- ScAl [Pm-3m], K migration by the vacancy mechanism, on Sc's site, paired with a vacancy of Sc: PBEsol on r2SCAN geometries (remark: not checked against measurements; may not be converged with the cell's size) vacancy–solute binding energy, positive for attraction 0.17 eV
- gaseous Cu(NH2NH)(vtms), vtms: vinyltrimethylsilane, SiC5H12: ωB97X-D3(BJ) μ_tot 1.75 D
- Si42C10O64 model of amorphous silicon oxycarbide containing 9 at.% carbon and no hydrogen, reaction Si-C + H2S → Si-SH + H-C of one molecule with one Si-C bond, one 1.94 Å bond chosen for a low-energy saddle point, first shell 3 O + 1 C around the attacked Si and 4 Si around the leaving C, whose remaining bonds make angles of 106°, 110° and 114° with that bond: transition-state theory on r2SCAN+rVV10 (remark: not checked against measurements; the glass is a bond-switching model; may be several orders of magnitude too high; no tunnelling or back reaction) common logarithm of the rate constant in s⁻¹ at T = 25 °C, given a molecule neighboring the bond -26.7, log₁₀ k_eff (effective rate per bond in s⁻¹, equilibrium with 1 bar gas, 25 °C) -26.8
- amorphous In-Ga-Zn oxide (In:Ga:Zn = 4:1:1), O atom (bonded to 3 In; 1.81 Å from the defect) at interstitial H (charge -1; as a hydroxyl; nearest metals In at 2.5 Å, In at 2.7 Å, In at 2.8 Å, In at 3.2 Å and In at 3.3 Å): r2SCAN meta-GGA (remark: not checked against measurements; a learned potential made the glass; metals trap two of the electrons, and in HSE06 such forms are almost never as stable as charge +1; includes a lasting rearrangement of the glass; without the cell's charged background, about 0.2 eV higher per unit of positive charge; with the core hole its sign may differ) initial-state O 1s core-level binding energy shift relative to the O average in the defect-free film -0.19 eV, O 1s binding energy shift without final-state effects, relative to the same atom in the absence of the defect 0.33 eV
- Ta2C [No. 164], zirconium diffusing by the vacancy mechanism, substitutional on the Ta site, paired with a Ta vacancy, chemical potentials limited by the elemental phases or spontaneous vacancy formation, competing compounds neglected: r2SCAN meta-GGA (remark: this method missed its lab check; diffusion in real samples may be far faster) activation energy for diffusion including vacancy formation in the tantalum-rich limit 8.72 eV, activation energy for diffusion including vacancy formation in the carbon-rich limit 7.63 eV
- MgO, boron-for-magnesium substitution (BMg), spin state with total moment 0 μB for defect charge +1 and 1 μB for defect charge 0: DD-r2SCAN (remark: such values missed their lab check) vertical optical ionization energy, electron to the conduction band, initial charge state 0 4.05 eV, vertical emission energy for radiative hole capture at charge state 0 4.57 eV
- fluorinated bixbyite Y2O3(111), with 3.1 F per nm², ligand transfer F* + SiHCl(CH3)2 → Cl* + SiHF(CH3)2, which hands Cl to a top Y atom (originally bonded to 3 O and 3 F), 1.94 nm² cell: transition-state theory on rev-vdW-DF2//r2SCAN+rVV10 (remark: r2SCAN+rVV10 missed its lab check on barriers) lg(r/s⁻¹) per free surface site at 150 °C, starting from the gas at a pressure of 1 Torr -6.0, lg(r/s⁻¹) per free surface site at 250 °C, starting from the gas at a pressure of 1 Torr -4.7, lg(r/s⁻¹) per free surface site at 350 °C, starting from the gas at a pressure of 1 Torr -3.8
- β-Si3N4(0001) with 6.0 NH2 and 6.0 NH per nm², reaction N-SiH2Me* + NH3 → N-SiHMe(NH2)* + H2 (co-reactant's ligand exchange; following N-H* + SiH3Me → N-SiH2Me* + H2; the grafted Si is bonded to one NH of the surface), 1.50 nm² cell: transition-state theory on rev-vdW-DF2//r2SCAN+rVV10 (remark: r2SCAN+rVV10 missed its lab check on barriers) log10(k_f/s⁻¹) at 300 °C starting from the adsorbed pre-reaction complex -1.3, log10(k_f/s⁻¹) at 400 °C starting from the adsorbed pre-reaction complex 0.6
- Zr2Al2O7 in the amorphous state, one H2 molecule, guest stationary in the most stable position of one cell, its centre 2.08 Å from the nearest atom of the empty glass, nearest guest–host pair H–O at 1.94 Å: r2SCAN+rVV10 (remark: a learned potential made the glass; for the intact gas, which may also react with the glass) overall charge on the molecule by Bader partitioning -0.03 e, intramolecular bond length 0.763 angstrom, greatest distance moved by any atom of the glass 0.22 angstrom, glass strain energy 0.12 eV
- OsAl [Pm-3m], V on Os's site, rich limits set by the pure elements or spontaneous vacancies, ignoring other compounds: r2SCAN meta-GGA (remark: not checked against measurements) defect formation energy of dissolved V, Os-rich chemical potentials, bulk V reference 0.33 eV, defect formation energy of dissolved V, Al-rich chemical potentials, bulk V reference -0.56 eV
- Zr [No. 194], (0001) intrinsic stacking fault of type I2 with an F interstitial: PBEsol on r2SCAN geometries (remark: not checked against measurements) segregation energy for the most stable site in the planar fault, with negative values meaning binding -0.114 eV
- monoclinic ZrO2 [P21/c], Os on Zr's site, charge 0, spin 1, about C1 symmetry, nucleus: Zr with 7 O at 2.06 to 2.33 Å, 3.36 Å from the atom with the most spin: HSE06 hybrid DFT Voronoi atomic spin population ρ 0.002 electrons, site-projected net spin of s character (PAW sphere) 0.003 electrons, net p-electron spin within the atom's projector augmented-wave sphere 0.001 electrons, d-projected spin magnetization within the atom's PAW sphere 0.001 electrons